Computed values

| Compound | Space group | Case | Theory | Remark | Result |
|---|---|---|---|---|---|
| monoclinic Tl₄SrBaS₄ | P2/m, monoclinic | - | r2SCAN+rVV10+SOC | doubtful | CBM effective mass 0.36 m_0 |
| tetragonal AgYTe₂O₈ | I4̄, tetragonal | niobium incorporated on the tellurium sublattice (NbTe) (site 1 of 2), 1 in 8 | r2SCAN | doubtful | length of lattice vector c 11.37 Å |